According to r2SCAN+SOC, the Mn-Al compound Mn3Al (Fm-3m) (remark: not the ground state; doubtful) has an electronic DOS in a window of about ±0.2 eV centered on the Fermi energy of 0.870 states/eV per atom, a maximum local spin moment of 3.533 μB and a maximum magnitude of the site-projected orbital moment of 0.006 μB. According to r2SCAN, the Hf-Pd-Al compound Hf4PdAl (I422) (remark: without LO-TO splitting) has a highest phonon wavenumber at q = 0 (without LO–TO splitting) of 346 cm-1. At the PBEsol level, InAl2N3 (indium aluminum nitride) (Imm2) (+1% (010) biaxial strain) shows a strain energy per atom of 2.523 meV per atom and an average of the two in-plane principal stresses (tension taken as positive) of 3.592 GPa. According to HSE06, FrRbAg2Te2 (francium rubidium silver telluride) (P-3m1) (at 4.5 gigapascals) (remark: without LO-TO splitting) has a highest phonon wavenumber at q = 0 (without LO–TO splitting) of 159 cm-1.